GaEt3 adsorbed on bare In0.5Ga0.5As(110), coverage 0.69 per nm², intact by r2SCAN+rVV10 (remark: the alloy is an ordered stand-in) → substrate deformation energy E$_{def}$,sub 0.21 eV, molecular deformation energy on adsorption 0.51 eV, interaction energy (E$_{int}$) of the distorted fragments, adsorbate and surface -2.07 eV, dispersion component of the adsorption energy from the nonlocal correlation functional -0.55 eV
MoF$_6$/MgO(100), clean surface, coverage 0.71 per nm², intact by r2SCAN+rVV10 (remark: a bond of the surface opens) → substrate deformation energy E$_{def}$,sub 1.24 eV, molecular deformation energy on adsorption 2.20 eV, interaction energy (E$_{int}$) of the distorted fragments, adsorbate and surface -5.83 eV, dispersion component of the adsorption energy from the nonlocal correlation functional -0.36 eV
trisilylamine adsorbed on β-Si3N4(0001) with 6.0 OH and 6.0 NH per nm², coverage 0.67 per nm², intact by r2SCAN+rVV10 (remark: the surface is metastable, as it has a lower form) → substrate deformation energy E$_{def}$,sub 0.01 eV, molecular deformation energy on adsorption 0.08 eV, interaction energy (E$_{int}$) of the distorted fragments, adsorbate and surface -0.65 eV, dispersion component of the adsorption energy from the nonlocal correlation functional -0.38 eV
Sn(NMe2)4 adsorbed on GaN(0001), with NH2 on three in four of the top Ga atoms and NH3 on the rest, coverage 0.95 per nm², intact by r2SCAN+rVV10 (remark: the slab has an unscreened polarization field) → substrate deformation energy E$_{def}$,sub 0.02 eV, molecular deformation energy on adsorption 0.03 eV, interaction energy (E$_{int}$) of the distorted fragments, adsorbate and surface -0.76 eV, dispersion component of the adsorption energy from the nonlocal correlation functional -0.53 eV
C2H6 adsorbed on bare Ti(0001), coverage 0.84 per nm², intact by r2SCAN+rVV10 (remark: the slab's magnetism is unchecked; the slab's magnetism is probably much exaggerated) → substrate deformation energy E$_{def}$,sub 0.03 eV, molecular deformation energy on adsorption 0.01 eV, interaction energy (E$_{int}$) of the distorted fragments, adsorbate and surface -0.27 eV, dispersion component of the adsorption energy from the nonlocal correlation functional -0.17 eV
SiMe3(NMe2) adsorbed on fluorinated hexagonal La2O3(0001), with 15.0 F per nm², coverage 0.83 per nm², intact by r2SCAN+rVV10 (remark: one of several forms of this termination; the surface is metastable, as it has a lower form) → substrate deformation energy E$_{def}$,sub 0.14 eV, molecular deformation energy on adsorption 0.19 eV, interaction energy (E$_{int}$) of the distorted fragments, adsorbate and surface -1.52 eV, dispersion component of the adsorption energy from the nonlocal correlation functional -0.48 eV
HNMe2 adsorbed on diamond(111), with one H on each top C atom, coverage 1.14 per nm², intact by r2SCAN+rVV10 → substrate deformation energy E$_{def}$,sub 0.00 eV, molecular deformation energy on adsorption 0.00 eV, interaction energy (E$_{int}$) of the distorted fragments, adsorbate and surface -0.29 eV, dispersion component of the adsorption energy from the nonlocal correlation functional -0.21 eV
HNMe2 adsorbed on bare α-Al2O3(1-102), coverage 0.82 per nm², intact by r2SCAN+rVV10 → substrate deformation energy E$_{def}$,sub 0.36 eV, molecular deformation energy on adsorption 0.05 eV, interaction energy (E$_{int}$) of the distorted fragments, adsorbate and surface -2.43 eV, dispersion component of the adsorption energy from the nonlocal correlation functional -0.31 eV
H2 adsorbed on fluorinated bixbyite Y2O3(111), with 3.1 bridging F per nm², coverage 0.52 per nm², intact by r2SCAN+rVV10 → substrate deformation energy E$_{def}$,sub 0.00 eV, molecular deformation energy on adsorption 0.00 eV, interaction energy (E$_{int}$) of the distorted fragments, adsorbate and surface -0.16 eV, dispersion component of the adsorption energy from the nonlocal correlation functional -0.04 eV, ZPE change on adsorption 0.08 eV, highest harmonic wavenumber of the adsorbate 4298 cm^-1
adsorption system of Mo(CO)6 on hydroxylated HfO2(001) (monoclinic phase), 7.6 bridging OH nm^-2, undissociated, 0.95 molecules/nm² by r2SCAN+rVV10 → substrate deformation energy E$_{def}$,sub 0.03 eV, molecular deformation energy on adsorption 0.02 eV, interaction energy (E$_{int}$) of the distorted fragments, adsorbate and surface -0.78 eV, dispersion component of the adsorption energy from the nonlocal correlation functional -0.48 eV
OH adsorbed on bare rutile GeO2(110), coverage 0.93 per nm², intact by r2SCAN+rVV10 (remark: a self-trapped state could be lower; the gap nearly closes, so it's sensitive to the cell and method) → substrate deformation energy E$_{def}$,sub 1.32 eV, molecular deformation energy on adsorption 0.00 eV, interaction energy (E$_{int}$) of the distorted fragments, adsorbate and surface -2.71 eV, dispersion component of the adsorption energy from the nonlocal correlation functional -0.14 eV, ZPE change on adsorption 0.14 eV, highest harmonic wavenumber of the adsorbate 3641 cm^-1
C$_2$H$_6$ on fluorinated anatase-phase TiO$_2$(101) with terminal and bridging F densities of 5.2 and 5.2 nm⁻², coverage 0.86 per nm², intact by r2SCAN+rVV10 → substrate deformation energy E$_{def}$,sub 0.00 eV, molecular deformation energy on adsorption 0.00 eV, interaction energy (E$_{int}$) of the distorted fragments, adsorbate and surface -0.22 eV, dispersion component of the adsorption energy from the nonlocal correlation functional -0.16 eV
EtSH adsorbed on fluorinated monoclinic ZrO2(001), with 7.5 bridging F per nm², coverage 0.93 per nm², intact by r2SCAN+rVV10 → substrate deformation energy E$_{def}$,sub 0.19 eV, molecular deformation energy on adsorption 0.02 eV, interaction energy (E$_{int}$) of the distorted fragments, adsorbate and surface -1.34 eV, dispersion component of the adsorption energy from the nonlocal correlation functional -0.31 eV
Ta(NtBu)(NEt2)3 adsorbed on bare Si0.5Ge0.5(100), with buckled dimers (p(2×2)), coverage 0.41 per nm², intact by r2SCAN+rVV10 (remark: partly dissociated, with a bond stretched by over 18%; one random arrangement of the alloy) → substrate deformation energy E$_{def}$,sub 0.75 eV, molecular deformation energy on adsorption 3.34 eV, interaction energy (E$_{int}$) of the distorted fragments, adsorbate and surface -6.77 eV, dispersion component of the adsorption energy from the nonlocal correlation functional -1.14 eV
MgCp2 adsorbed on bare RuAl(110), coverage 1.00 per nm², intact by r2SCAN+rVV10 (remark: partly dissociated, with a bond stretched by over 18%; at best metastable, as a reacted form is lower in r2SCAN+rVV10) → substrate deformation energy E$_{def}$,sub 0.22 eV
acetic acid adsorbed on GaAs(100)-(2×2), ending in As-S pairs, coverage 0.78 per nm², intact by r2SCAN+rVV10 → substrate deformation energy E$_{def}$,sub 0.03 eV, molecular deformation energy on adsorption 0.04 eV, interaction energy (E$_{int}$) of the distorted fragments, adsorbate and surface -0.80 eV, dispersion component of the adsorption energy from the nonlocal correlation functional -0.23 eV
MgCp2 adsorbed on bare θ-TaN(0001), ending in Ta, coverage 1.12 per nm², intact by r2SCAN+rVV10 (remark: partly dissociated, with a bond stretched by over 18%; the surface is metastable, as it has a lower form; at best metastable, as a reacted form is lower in r2SCAN+rVV10) → substrate deformation energy E$_{def}$,sub 0.50 eV, molecular deformation energy on adsorption 10.12 eV, interaction energy (E$_{int}$) of the distorted fragments, adsorbate and surface -15.66 eV, dispersion component of the adsorption energy from the nonlocal correlation functional -1.19 eV
SiH$_2$Cl$_2$ adsorbed on fluorinated bixbyite In$_2$O$_3$(111) with 10.1 F per nm², coverage 0.56 per nm², intact by r2SCAN+rVV10 (remark: one of several forms of this termination; at best metastable, as a reacted form is lower in r2SCAN+rVV10) → substrate deformation energy E$_{def}$,sub 0.56 eV, molecular deformation energy on adsorption 0.72 eV, interaction energy (E$_{int}$) of the distorted fragments, adsorbate and surface -2.03 eV, dispersion component of the adsorption energy from the nonlocal correlation functional -0.35 eV, ZPE change on adsorption 0.04 eV, highest harmonic wavenumber of the adsorbate 2295 cm^-1